Simulation summary

According to r2SCAN+rVV10//rev-vdW-DF2, adsorbed MoOF4 on Mo(110) with preadsorbed Zn at 14.3 atoms/nm² (1.12 nm² cell) (remark: the same calculation in rev-vdW-DF2 missed its lab check on clean surfaces; it may split as it lands; it binds differently on the clean surface) has a change in adsorption energy from the clean surface (positive if weaker) of 2.24 eV.
According to hybrid DFT (HSE06), yttrium at the gallium position in zinc blende GaP (in its lowest form at each charge) (remark: not checked against measurements) has a relaxation volume (charge 0) of 19.5 Å³, a slope of the formation energy with tensile biaxial strain in the (001) plane (charge 0) of -122 meV/% and a slope of the formation energy with tensile strain under uniaxial stress along [110] (charge 0) of -60 meV/%.
According to DFT (r2SCAN), Ca on Al's site in V2AlC (P63/mmc) has a magnetic moment of Ca of 0 μB, a relaxation volume of 11.6 Å³, a shortest Ca-V distance of 2.81 Å and a shortest Ca-Al distance of 2.94 Å.
At the ωB97M-V//ωB97X-D3(BJ) level, the homogeneous gas-phase silylation step WOCl4 + Si2Cl6 → WO(SiCl3)Cl3 + SiCl4 shows a Eckart tunneling factor at the highest transition state (100 °C) of 1, a Eckart tunneling factor at the highest transition state (200 °C) of 1, a Eckart tunneling factor at the highest transition state (300 °C) of 1 and a Eckart tunneling factor at the highest transition state (400 °C) of 1.